Calculated properties

| Formula | Space group | Method | Remark | Result | observed |
|---|---|---|---|---|---|
| RbHf2Sb3O12 | R-3c, No. 167 | PBE0 | - | calculated direct band gap 5.62 eV; density 4.98 g cm⁻³ | - |
| Nb9VO25 | I-4, No. 82 | HSE06 | - | calculated direct band gap 3.74 eV; bandgap calculated with spin–orbit coupling (SOC) 3.54 eV | - |
| thortveitite (scandium disilicate) | - | r2SCAN+U | - | calculated direct band gap 5.13 eV | - |
| pyrite-type MgSe2 | Pa-3, No. 205 | HSE06 | - | calculated direct band gap 2.83 eV | - |
| Ag2GeSe2S | Cmc21, No. 36 | HSE06 | - | calculated direct band gap 1.35 eV | - |
| Cu2MgGeSe4 | I-4, No. 82 | HSE06 | - | calculated direct band gap 1.39 eV; bandgap calculated with spin–orbit coupling (SOC) 1.33 eV; density 4.89 g cm⁻³; energy relative to competing phases 6 meV per atom | - |
| Sr2MgTeO6 | C2/m, No. 12 | HSE06 | - | calculated direct band gap 4.73 eV; density 5.66 g cm⁻³; energy relative to competing phases -51 meV per atom | - |
| Zn4TeSe3 | R3m, No. 160 | HSE06 | - | calculated direct band gap 1.51 eV; bandgap calculated with spin–orbit coupling (SOC) 1.21 eV | - |
| PrBi2AuO4 | P4/mmm, No. 123 | HSE06 | 4f levels left out | calculated direct band gap 1.18 eV; bandgap calculated with spin–orbit coupling (SOC) 1.06 eV | - |
| LiGeSbTe3 | P3m1, No. 156 | HSE06 | - | calculated direct band gap 1.19 eV; bandgap calculated with spin–orbit coupling (SOC) 0.64 eV | - |
| Ag2CdSiSe2S2 | C2, No. 5 | HSE06 | - | calculated direct band gap 1.90 eV | - |
| M-type LuTaO4 | C2/c | HSE06 | - | calculated direct band gap 5.91 eV; bandgap calculated with spin–orbit coupling (SOC) 5.74 eV; density 9.78 g cm⁻³; energy relative to competing phases 8 meV per atom | LuTaO4 (phase not stated): density = 9.75 g/cm³ |
| CuIn3P2Te2 | P-4m2, No. 115 | HSE06+D3 | - | calculated direct band gap 0.98 eV; bandgap calculated with spin–orbit coupling (SOC) 0.81 eV; density 5.62 g cm⁻³; energy relative to competing phases 12 meV per atom | - |
| Zn2Ge2As3P | C2 | HSE06 | - | calculated direct band gap 1.35 eV | - |
| KSbTeO6 | P-31c, No. 163 | HSE06 | - | calculated direct band gap 4.85 eV; bandgap calculated with spin–orbit coupling (SOC) 4.70 eV; density 4.44 g cm⁻³; energy relative to competing phases -88 meV per atom | - |
| two-layer pseudowollastonite (calcium metasilicate) | C2/c, No. 15 | HSE06 | - | calculated direct band gap 6.59 eV | - |